Simulation summary

compound  space group  functional  remark  E_mix (ref. Cd₆SnO₈ and Zn₆SnO₈, both Fm3̄m) [meV per atom]
tetragonal Zn₄Cd₂SnO₈  I4/mmm, No. 139  HSEsol  doubtful: it includes the strain energy of another functional's geometry  78.92